Task: estimate the r²SCAN result for orthorhombic CaZn2Cu3 (Cmmm) (under uniaxial strain of +3% in the [100] direction) (remark: doubtful: the k-mesh, or the interpolation on it, may be too coarse).
Answer: average DOS within approximately ±0.2 eV of the Fermi level 0.419 states/eV per atom